First-principles data

hydroxylated α-cristobalite SiO₂(101) (single silanols, 4.9 OH/nm²), band of the symmetric Si-C stretch of CH3 bonded to Si (mixed with the symmetric Si-O stretch of O bonded to two Si; one mode per cell) at the reacting site before the step O-SiMe3* + ZnEt2 → O-ZnEt* + SiMe3Et (earlier: SiMe3(NMe2) binds at O-H and loses NMe2 as HNMe2), supercell cross-section 1.6 nm²; PBEsol (remark: such values missed their lab check in r2SCAN+rVV10; less sure, as it couples to atoms that were held); band position (harmonic approximation): 586 cm^-1